HSE06+D3(BJ) predicts that TeSe$_3$O$_8$ (No. 6) (remark: doubtful: the cell and its end members may not have kept one structure) has a mixing energy relative to SeO$_2$ and TeO$_2$ in the Pmc21 structure of -0.120 meV atom⁻¹.